Computed values

1. Zr5Sb (Cmmm): MACE-MPA-0 (machine-learned potential) (remark: doubtful: it relaxed to a cell whose proportions differ from the given one's by over 8%) formation energy per atom -0.27 eV atom⁻¹